{"compound": "CrMo3WC5", "space_group": "Amm2", "system": "copper substituting for chromium (CuCr), sublattice concentration 1/5", "method": "MACE-MPA-0 (machine-learned potential)", "substitution energy [eV]": 2.4}
{"compound": "MgBi2O6", "space_group": "P42/mnm", "system": "Mo substituting for Mg, 1 in 4", "method": "mBEEF", "substitution energy [eV]": -0.3}
{"compound": "Ni6MoHf", "space_group": "P-6m2", "system": "cobalt substituting for nickel (CoNi) (site 1 of 2), sublattice concentration 1/18", "method": "PBEsol", "substitution energy [eV]": 0.1}
{"compound": "L12 Pd3Sn", "space_group": "Pm-3m", "system": "Cr substituting for Sn, 1 in 8", "method": "optB88-vdW", "remark": "doubtful: it includes the strain energy of another functional's geometry", "substitution energy [eV]": 1.9}
{"compound": "antiperovskite PdCo3N", "system": "indium substituting for palladium (InPd), sublattice concentration 1/8", "method": "HSE06", "substitution energy [eV]": 0.8}
{"compound": "ZrHf6CN6", "space_group": "Cm", "system": "sulfur substituting for nitrogen (SN) (site 2 of 6), sublattice concentration 1/18", "method": "r2SCAN", "remark": "doubtful", "substitution energy [eV]": 2.6}
{"compound": "Cd3Mg2STe4", "space_group": "Cm", "system": "beryllium substituting for magnesium (BeMg), sublattice concentration 1/6", "method": "PET-OMat-S (machine-learned potential)", "substitution energy [eV]": 1.2}
{"compound": "Ir4Si5", "space_group": "P2_1/m", "system": "cadmium substituting for iridium (CdIr) (next to 3 Ir and 7 Si), sublattice concentration 1/16", "method": "HSE06", "remark": "doubtful: it includes the strain energy of another functional's geometry", "substitution energy [eV]": 4.2}
{"compound": "Ti2VIr2CoAl2", "space_group": "P-4m2", "system": "Ge substituting for Al, 1 in 8", "method": "PBEsol", "substitution energy [eV]": 0.6}
{"compound": "Ga3CuAs2Te2", "space_group": "P-4m2", "system": "sulfur substituting for arsenic (SAs), sublattice concentration 1/8", "method": "HSE06", "remark": "doubtful: it includes the strain energy of another functional's geometry", "substitution energy [eV]": 0.8}
{"compound": "ZnIrY", "space_group": "P31m", "system": "scandium substituting for yttrium (ScY), sublattice concentration 1/9", "method": "PET-OMat-S (machine-learned potential)", "substitution energy [eV]": 0.2}
{"compound": "InZnRhZr", "space_group": "F-43m", "system": "tantalum substituting for zirconium (TaZr), sublattice concentration 1/8", "method": "PBEsol", "substitution energy [eV]": 1.1}
{"compound": "L12 MnNi3", "space_group": "Pm-3m", "system": "Ga substituting for Ni, 1 in 24", "method": "HSE06", "substitution energy [eV]": -0.9}
{"compound": "theta-TaN", "system": "aluminum substituting for tantalum (AlTa), sublattice concentration 1/18", "method": "r2SCAN", "substitution energy [eV]": 3.0}
{"compound": "AlGa2Sb3", "space_group": "Pmm2", "system": "tin substituting for gallium (SnGa) (site 2 of 3), sublattice concentration 1/8", "method": "N12", "remark": "doubtful", "substitution energy [eV]": 0.7}
{"compound": "tetragonal MnN", "system": "copper substituting for manganese (CuMn), sublattice concentration 1/16", "method": "r2SCAN", "substitution energy [eV]": 2.5}